Calculated properties

HSEsol predicts that Ca5 Cd1 Cu2 (I4/mcm, No. 140) has a DOS near E<sub>F</sub> (about ±0.4 eV) of 0.551 states/eV per atom.